Computed values

Q: What does OFR2 give for AlGeS2 (R-3m)?
A: The calculated bandgap energy is 0.0 eV.

Task: estimate the PBEsol result for Zn<sub>2</sub>GeO<sub>4</sub> (Cmmm).
Answer: ΔE<sub>f</sub> -1.5 eV per atom

Task: estimate the r2SCAN result for IrGeTe<sub>4</sub> (P-1).
Answer: calculated bandgap energy 0.0 eV

Q: What does PBEsol give for ThCr2Si2-type SrCo<sub>2</sub>Si<sub>2</sub>?
A: The lowest ω<sub>opt</sub>(Γ) (< 0 if imaginary) is 162.6 1/cm.

Q: What does MACE-MPA-0 (machine-learned potential) give for VNb2W3 (P4/mmm) (remark: without LO-TO splitting)?
A: The highest-frequency Γ mode without LO–TO splitting is 271 1/cm.

Q: What does r2SCAN-L give for In<sub>2</sub>AlNSb<sub>2</sub> (P3m1) (at 4 GPa)?
A: The DOS near E<sub>F</sub> (about ±0.2 eV) is 0.172 states/eV per atom.

Q: What does MACE-MPA-0 (machine-learned potential) give for Pd<sub>3</sub>Cu<sub>2</sub> (R-3m) (at 8 GPa)?
A: The atomic volume is 14 Å³/atom.

Task: estimate the r2SCAN result for PtRhCu2 (Fm-3m).
Answer: calculated bandgap energy 0.0 eV